180° domain wall on (010) in polar orthorhombic (Pca21) Hf0.875Zr0.125O2, tetragonal pattern in antiphase across the wall, in-register polar layers, local Pbca (space group 61) arrangement, 168-site random-alloy model, one configuration only by LDA on r2SCAN+rVV10 geometries (remark: not checked against measurements) → domain wall energy -39 mJ/m², mean domain-wall migration barrier for a flat wall moving one step, oxygen staying in its cation tetrahedron 605 mJ/m²
180° domain wall on (010) in polar orthorhombic (Pca21) HfO2, tetragonal pattern unchanged across the wall, polar layers staggered by half a cell, nonpolar axes a and b strained by +3% and 0%, respectively by HSE06 on r2SCAN+rVV10 geometries (remark: not checked against measurements) → domain wall energy 193.1 mJ/m²
180° domain wall on (010) in polar orthorhombic (Pca21) Hf0.944La0.028Ta0.028O2, tetragonal distortion of equal sign in both domains, polar layers at the same height, 1 random configuration, cell size 216 sites by r2SCAN+rVV10 (remark: not checked against measurements; a layer may have turned towards the monoclinic phase) → domain wall energy 433 mJ/m²